Calculated properties

We ran r²SCAN on the (210) facet of orthorhombic SrCl2F4 (Fddd, #70) and found that its surface energy is 0.24 J/m².
When monoclinic Ca2V2O7 (P21/c, #14) (temperature: 300) is calculated with HSE06, the lattice thermal conductivity in its best direction at 300 K by the Boltzmann equation in HSE06 is 2.27 W/(m K), the mean lattice thermal conductivity with one isotope of each element at 300 K by the Boltzmann equation in HSE06 is 1.96 W/(m K), the share of the heat-carrying phonons' scattering that is by four-phonon collisions at 300 K by the Boltzmann equation in HSE06 is 15.8 %, the free path beyond which half of the heat is carried at 300 K by the Boltzmann equation in HSE06 is 19.6 nm, the lattice thermal conductivity along a at 300 K by the Boltzmann equation in HSE06 is 2.22 W/(m K) and the lattice thermal conductivity along b at 300 K by the Boltzmann equation in HSE06 is 1.67 W/(m K).